First-principles data

Calculations on the (041) surface of Hf₃P (space group Cmcm) with DFT (r2SCAN) yield an E_vac − EF of 3.86 eV. Calculations on Pm-3m SrTiO3(100) on P-3m1 La2O2S(01-11) with r2SCAN+rVV10 yield an ideal work of separation (W_sep) of 1.54 J m-2, a minimum interfacial distance of 1.96 Å and an interface dipole of 0.790 eV. With r2SCAN+rVV10, we obtain for a film of hexagonal ruthenium (0001) on tetragonal germanium dioxide (100) a minimum interfacial distance of 2.05 Å and an interface dipole of -1.08 eV. Calculations on a film of tetragonal copper dialuminide (211) on trigonal aluminum phosphate (101̄0), coincidence cell 2 with r2SCAN+rVV10 yield a minimum interfacial distance of 1.77 Å and an interface dipole of -0.125 eV.